{"formula": "Sn7Ga32MoSb16Te8", "sg": "P-42m", "xc": "r2SCAN+rVV10", "largest site-resolved magnetic moment [μB]": 1.59, "magnetisation μ_0M [T]": 0.00, "FM stabilisation energy against the most favourable competing order [meV per magnetic atom]": -3}
{"formula": "GaB4As5", "sg": "I-4", "xc": "HSE06 with spin-orbit coupling", "calculated VBM–CBM gap [eV]": 1.7}
{"formula": "Mo8Si15Sb", "sg": "P4mm", "case": "Sb as a dilute alloying solute", "xc": "r2SCAN", "impurity solution enthalpy [eV]": 1.76, "enthalpy of solution of the dopant at saturation [eV]": 1.76, "volume change per dopant atom [Å^3]": 9.4}
{"formula": "Pt2Zr3C2(0001) surface", "sg": "R-3m", "case": "sites: 2", "xc": "RPA, on RPBE's structures", "CO adsorption energy E_ads calculated within the random-phase approximation (RPA) [eV]": -0.48}